Calculated properties

1. the reaction HCOOH* → CHOH* + O* on Mo(321) precovered with 3.6 N(CH3)2 per nm², 1.11 nm² cell: harmonic transition-state theory on r2SCAN+rVV10//rev-vdW-DF2 (remark: the same calculation in rev-vdW-DF2 missed its lab check on clean surfaces' barriers; an adsorbed state may be short-lived) 300 °C reverse rate constant per site at unit coverages, log10(k/s⁻¹) -0.7
2. fluorinated wurtzite ZnO(10-10), with 11.9 F per nm², surface Zn atom (bonded to 3 O and 2 F; 1.4 Å below the adsorbate-free surface's top heavy atom) beside intact adsorbed iPrOH, coverage 0.75 per nm²: HSE06 ΔSCF on r2SCAN+rVV10 geometries (remark: its lab check passed, but had no case like this; the surface is metastable, as it has a lower form; a bond of the surface opens) XPS chemical shift of Zn 2p3/2 from the substrate component 0.16 eV
3. amorphous In-Ga oxide (In:Ga = 1:5), In atom (neighbours O at 2.06, 2.13 and 2.19 Å; nearest metal Ga at 3.12 Å; 2.06 Å from the defect) with the most spin in its sphere at an O vacancy (charge +1; the missing O was bonded to 1 In and 2 Ga; nearest metals In at 2.1 Å, Ga at 2.2 Å, Ga at 2.4 Å, Ga at 2.8 Å and Ga at 2.8 Å): HSE06 on r2SCAN geometries (remark: a learned potential made the glass; this form is never the stable one in HSE06) s-orbital spin population in the atom's PAW sphere 0.241 electrons, p-electron spin moment of the atom within its PAW sphere 0.077 electrons, net spin of d character in the atom's projector augmented-wave sphere 0.008 electrons
4. TiN(111) with a full layer of NH in place of the next N layer, band of the antisymmetric Ti-N stretch of N bonded to Mo and three Ti (mixed with the antisymmetric Ti-N stretch of NH bonded to three Ti; Mo-Cl stretch of Cl bonded to Mo; one mode per cell) at the reacting site after the step N-H* + MoO2Cl2 → N-MoO2Cl* + HCl, cell area 0.9 nm²: r2SCAN+rVV10 (remark: an idealized termination; the product may have lower forms) average bond length for the stretching mode 2.105 Å, longitudinal Cartesian force constant between the bonded atoms 1.3 eV/Å²
5. rhombohedral LaAlO3 [R-3c], Sc on Al's site, in its lowest form at each charge: DD-r2SCAN (remark: rough, as the host's stress is far from linear; not checked against measurements) relaxation volume in charge state 0 12.6 Å3, slope of the defect formation energy versus biaxial strain in the (001) plane (tensile positive) for charge state 0 -281 meV/%, ∂E<sub>form</sub>/∂ε for [100] uniaxial loading with free lateral relaxation, tensile strain positive, charge 0 -66 meV/%
6. dissociative ionization of the gas-phase tetrahydrofuran adduct AlF<sub>3</sub>·thf by electron impact into F⁺, neutral AlF<sub>2</sub>·thf and 2 electrons, thf: tetrahydrofuran: CCSD(T)//ωB97X-D3(BJ) (remark: not checked against measurements) reaction threshold energy from thermochemistry at 0 K 24.55 eV
7. lone Cr ad-atom on Ru(0001): transition-state theory on RPBE with r2SCAN+rVV10's prefactor (remark: the same calculation in r2SCAN+rVV10 missed its lab check on barriers; functionals disagree on its spin) jump rate per path along the easiest diffusion direction at 25 °C 8.1e+08 s⁻¹, jump rate per path along the easiest diffusion direction at 100 °C 4.1e+09 s⁻¹, jump rate per path along the easiest diffusion direction at 250 °C 2.6e+10 s⁻¹, jump rate per path along the easiest diffusion direction at 400 °C 7.2e+10 s⁻¹
8. amorphous HfO<sub>2</sub> with 6.7 OH groups/nm², Cl atom (bonded to Hf of the surface) of reacted SiH3Cl (split into SiH3 (on O) and Cl (on Hf)), adsorption density 0.84 nm⁻²: PBEsol ΔSCF on r2SCAN+rVV10 geometries (remark: its lab check passed, but had no case like this; one small patch, and a learned potential made the glass; other products may be lower) Cl 2p3/2 BE (vs. E<sub>vac</sub> of the adsorbate-free surface, one-point calibration to experiment) 202.83 eV
9. cubic boron nitride [F-43m], nearest-neighbor V<sub>B</sub>–S<sub>N</sub> pair, most stable configuration of each charge state: hybrid DFT (HSE06) (remark: not checked against measurements) lowest principal value of the defect elastic dipole, q = -1, Fermi energy at the valence-band maximum (expansion positive) -4.5 eV, intermediate principal component of the defect elastic dipole in charge state -1, Fermi energy at the valence-band maximum, positive for a defect that expands the host 25.8 eV, P<sub>max</sub>(q = -1, E<sub>F</sub> = E<sub>VBM</sub>), largest eigenvalue of the elastic dipole tensor (positive = expansion) 25.8 eV
10. an extra Hf atom in amorphous TaC, relaxed from the largest voids, mean over sites: DFT (r2SCAN) (remark: a learned potential made the glass) Hf Bader charge in the transition state for the lowest-barrier migration hop 1.75 e, Bader atomic volume of Hf at the saddle point of the lowest-barrier jump 13.3 Å3, Hf magnetic moment at the saddle point of the easiest hop 0 μB, nearest-neighbor distance of Hf at the saddle point of the lowest-barrier hop 2.23 Å
11. H<sub>3</sub>O⁺-assisted hydrolysis of Sc(OH)<sub>2</sub>(H<sub>2</sub>O)–NHSc(OH)<sub>2</sub>(H<sub>2</sub>O) (a cluster mimicking ScN) at the Sc–N bond in water, 3 extra explicit H2O, [etchant] = 1 M, hydrolysis pathway: r2SCAN-D4/SMD//B3LYP-D4 (remark: this method missed its lab check; the metal has fewer neighbors than in many solids, so may react far more easily than its film; the metal may hold too few waters; ωB97M-V's barriers on metals are below measured ones; forms with a further bridge, which can be much lower, were left out) activation free energy at 25 °C (largest rise from the reactants or any earlier minimum) 48.1 kJ/mol, per-bond log10 TST rate (rate in s⁻¹) for 1 M etchant at T = 25 °C 4.4
12. interstitial H near the interface of SiO2 on relaxed Si0.75Ge0.25(001), d = 8.6 Å from interface 1 into Si<sub>0.75</sub>Ge<sub>0.25</sub>, q = +1: 2 Si neighbours, q = -1: 1 Si neighbours: hybrid DFT (HSE06) (remark: one site in one model; its depth differs with its charge; this method missed its lab check) +1/-1 CTL relative to the Si<sub>0.75</sub>Ge<sub>0.25</sub> VBM 0.52 eV, trap depth below the Si<sub>0.75</sub>Ge<sub>0.25</sub> conduction band edge, +1/-1 transition 0.49 eV, +1/-1 trap level above the valence band edge of amorphous SiO<sub>2</sub> 4.68 eV, (+1/-1) charge transition level below the CBM of amorphous SiO<sub>2</sub> 2.79 eV
13. a Ge dangling bond (backed by three Ge) near the interface of GeO2 on Ge(001), 0.9 Å into the Ge from interface 1, total charge 0, reaction: Ge• + HCl → Ge-Cl + H: DFT (r2SCAN) (remark: one path at one site in one model; an end point may not be fully relaxed; may include a change elsewhere in the stack; not checked against measurements) IS energy referenced to the separated reactants, neutral dangling bond and gas-phase HCl 0.39 eV, E<sub>TS</sub> − E(DB⁰) − E(HCl, gas) 1.87 eV, formation energy of the final state from the neutral dangling bond and gas-phase HCl 1.62 eV, asymptotic reaction energy (separated reactants to separated products) 1.70 eV
14. orthorhombic titanium disilicide [Cmcm], C at a vacancy trap on the Si sublattice, most stable of the nonequivalent Si vacancy sites, C with 2 Si and 2 Ti neighbors: DFT (r2SCAN) minimum C-Si distance 1.98 Å, minimum C-Ti distance 2.48 Å, distance from C to the nearest ideal Si lattice site (vacant) 0.45 Å
15. monoclinic zirconia [P2<sub>1</sub>/c], nearest-neighbor Ca<sub>Zr</sub>–C<sub>O</sub> pair, -1 charge state, spin-1/2, at the O site with 3 Zr neighbors at an average distance of 2.09 Å, near-C1 symmetry: hybrid DFT (HSE06) net spin magnetization summed over all C sites 0.70 electrons, net spin magnetization summed over all Ca sites 0.00 electrons, net spin magnetization summed over all O sites 0.22 electrons, net spin magnetization summed over all Zr sites 0.09 electrons
16. amorphous indium-zinc oxide (1:5 In:Zn), O atom (neighbours Zn at 1.93 Å (which has 4 O), Zn at 2.00 Å (4 O), In at 2.10 Å (5 O), Zn at 2.16 Å (5 O); 2.53 Å from the defect) at an O vacancy (charge +2; the missing O was bonded to 3 In and 2 Zn; nearest metals In at 2.5 Å, In at 2.5 Å, Zn at 2.5 Å, In at 2.6 Å and Zn at 2.7 Å), broadening of 1 eV, energy axis shifted so the ZnO peak matches experiment: r2SCAN with a full core hole (remark: not checked against measurements; a learned potential made the glass) peak absorption cross section at the oxygen K edge (1st peak out of 2) 1.00 Mb, peak absorption cross section at the oxygen K edge (2nd peak out of 2) 1.01 Mb
17. pristine (111) facet of Ag, ordered monolayer of the sulfonic acid C12H26O3S (R-SO3H → RSO3* + ½ H2, R = dodecyl), packing density 3.97 molecules/nm², 2 per supercell: r2SCAN+rVV10 on rev-vdW-DF2 geometries (remark: not checked against measurements) reaction energy per molecule relative to the uncoated surface and gas-phase molecules (negative = favorable) -2.03 eV, substrate work function before coating 4.55 eV
18. gaseous InMe2(NH2), name: amidodimethylindium: binary-encounter-Bethe (BEB) theory on Hartree-Fock orbitals with an ωB97M-V threshold (remark: not checked against measurements) total electron-impact ionization cross section at 10 eV 0.199 Å², total electron-impact ionization cross section at 12 eV 0.870 Å², total electron-impact ionization cross section at 15 eV 2.04 Å²
19. SiH2(NEt2)2 adsorbed on fluorinated rutile SnO2(110), with 4.7 terminal F and 4.7 bridging F per nm², coverage 0.58 per nm², reacted: split into SiC8H21N2F (with F from the surface, unbound) and H (on Sn), 1 Si-H bond opened: rev-vdW-DF2//r2SCAN+rVV10 (remark: not checked against measurements; depends on the slab's thickness; other products may be lower) reaction energy for chemisorption from the gas, with reaction at the surface (negative = exothermic) -2.63 eV
20. the reaction H2* + Cl* → HCl* + H* on Al-terminated Al3Ta(110) precovered with 8.6 Cl per nm², 1.4 nm² cell: harmonic transition-state theory on r2SCAN+rVV10//rev-vdW-DF2 (remark: the same calculation in rev-vdW-DF2 missed its lab check on clean surfaces' barriers; the surface itself rearranges; the layer rearranges into a lower form than its reference; the layer has a lower arrangement that the search missed; may include a further rebuilding of the surface) 300 °C reverse rate constant per site at unit coverages, log10(k/s⁻¹) -2.6
21. hydroxyl-covered α-Al<sub>2</sub>O<sub>3</sub>(1-102) bearing 4.1 bridging and 4.1 terminal OH per nm², O atom (bonded to C, and to Al of the surface) of intact adsorbed acetylacetone (enol), adsorption density 0.82 nm⁻²: HSE06 ΔSCF on r2SCAN+rVV10 geometries (remark: at best metastable, as a reacted form is lower) O 1s BE (vs. E<sub>vac</sub> of the adsorbate-free surface, one-point calibration to experiment) 537.22 eV, XPS chemical shift of O 1s from the substrate component 1.46 eV
22. second intermediate in the aqueous cleavage of the Si-O bond of SiF-O at a corner of the prism Si6O9, on the edge between its two triangles, whose other corners bear H (a cluster model of SiO2) by HF2⁻, 3 further explicit waters, etchant at 1 mol/L, associative path; at this point: adduct: B3LYP-D4/C-PCM Si-O bond distance (bond to the leaving group) 1.765 Å
23. otherwise clean Ge(001)-2×1, reaction AsH2* → AsH* + H* (decomposition of an adsorbed fragment; the group's H moves to a surface Ge atom that is bonded to its site, and its As atom bonds to a surface Ge atom that is bonded to its site) at neighbouring atoms of two dimers in one row (Ge-AsH2 and Ge-H), 2.56 nm² cell: transition-state theory on r2SCAN+rVV10 (remark: this method missed its lab check on barriers) log10 k (k in s⁻¹) at 300 °C 8.1, log10 k (k in s⁻¹) at 400 °C 8.7, log10 k (k in s⁻¹) at 500 °C 9.2
24. amorphous indium gallium zinc oxide with an atomic ratio of In:Ga:Zn = 2:3:1, O atom (bonded to 2 Ga and 1 Zn; to 1 In, 2 Ga and 1 Zn without the defect; 2.80 Å from the defect) at interstitial H (charge +1; as a hydroxyl; nearest metals Ga at 2.5 Å, Ga at 2.6 Å, Ga at 2.6 Å, Zn at 2.7 Å and In at 2.8 Å): LAK on r2SCAN geometries (remark: such values missed their lab check; a learned potential made the glass; the sign means little, as η is near 1) oxygen-17 quadrupolar coupling C_Q -3.61 MHz